Calculated properties

DFT-HSE06 run on AlGa2B2P5 in Cm, Cd atom occupying a Ga lattice site (site 2 of 2), 1 out of 10 finished: substitution energy = 1.85 eV
DFT-r2SCAN run on Zn4ZrHf in F-43m, Ga atom occupying a Zn lattice site, 1 out of 16 finished: substitution energy = -0.58 eV
vdW-DF3-opt2 run on Bi2PdSrO6 in R3, Pt atom occupying a Pd lattice site, 1 out of 4 finished: substitution energy = -0.48 eV
r2SCAN+rVV10 run on Ni8Ge in I4/mmm, Cu substituting for Ni (next to 1 Ge and 11 Ni), 1 in 24 (remark: doubtful: it includes the strain energy of another functional's geometry) finished: substitution energy = 0.25 eV
DFT-PBEsol run on RuCa2Si2 in C2/m, Ge atom occupying a Si lattice site (3-fold site), 1 out of 12 finished: substitution energy = 0.20 eV
DFT-HSE06 run on Sn3Ba2S8 in C2/m, As atom occupying a S lattice site (site 2 of 3), 1 out of 16 (remark: doubtful: it includes the strain energy of another functional's geometry) finished: substitution energy = 1.92 eV
vdW-DF-cx run on NbS3-I in P-1, Ta substituting for Nb (site 1 of 2), 1 in 8 (remark: doubtful: it includes the strain energy of another functional's geometry) finished: substitution energy = 0.23 eV
MACE-MPA-0 (machine-learned potential) run on TaNb3Fe8 in R3m, Al substituting for Fe (site 2 of 4), 1 in 32 finished: substitution energy = -0.63 eV
DFT-HSE06 run on dicobalt germanide (Co2Ge) in P4/nmm, In atom occupying a Ge lattice site, 1 out of 8 (remark: doubtful) finished: substitution energy = 0.92 eV
DFT-PBEsol run on Ga2Al3 in R-3m, Pb substituting for Al (next to 6 Al and 6 Ga), 1 in 21 finished: substitution energy = 0.94 eV
r2SCAN+SOC run on SnSi5C6 in P-4m2, Bi atom occupying a Sn lattice site, 1 out of 4 finished: substitution energy = 3.60 eV
DFT-r2SCAN run on NbBe3 in R-3m, W atom occupying a Nb lattice site (16-fold site), 1 out of 12 finished: substitution energy = -0.15 eV